DFT results

TaIr2Al5 in I4/mmm
functional: DFT (r2SCAN)
bulk elastic modulus: 175 GPa

Hf2FeCo2 in Immm
functional: DFT (PBEsol)
formation enthalpy: -0.34 eV per atom

MnCo2Al3 in P4/mmm
functional: HSEsol
computed bandgap energy: 0.00 eV

stillwellite-type lead borophosphate
functional: hybrid DFT (HSE06)
computed bandgap energy: 6.05 eV

CuMoSe4 in P-1
functional: DFT (PBEsol)
remark: doubtful
average DOS within approximately ±0.4 eV of the Fermi level: 0.533 states/eV per atom

Au2SnBi in P3m1
functional: DFT (PBEsol)
formation enthalpy: -0.12 eV per atom

Y2BiSbO6 in R3
functional: HSEsol
computed bandgap energy: 4.34 eV

Rb2TaBr6 in Fm-3m, on the lattice of Cs2TaBr6
functional: hybrid DFT (HSE06)
remark: doubtful: the result may have an error that comes from the set-up or the analysis
C11: -5.87 GPa
C12: -16.43 GPa

Ni2SSe2 in R-3m, at 1.5 gigapascals
functional: DFT (r2SCAN)
average DOS within approximately ±0.2 eV of the Fermi level: 0.603 states/eV per atom

GaAl2Se3 in C2/m, keeping the GaAl2Te3 lattice
functional: HSE06+D3
computed direct gap E_g,dir: 1.890 eV

La2NAs in P4/nmm
functional: DFT (r2SCAN)
cell volume per atom: 25.0 Å³ per atom

Rb2SiH5F in I4mm
functional: DFT (PBEsol)
formation enthalpy: -0.72 eV per atom